* Sr2NiWO6 (space group P2): r2SCAN+U ΔE_f -2.4 eV/atom
* chalcopyrite ZnSiAs2 (space group I-42d): DFT-r2SCAN ΔE_f -0.3 eV/atom [measured: formation enthalpy = -92.9 kJ/mol]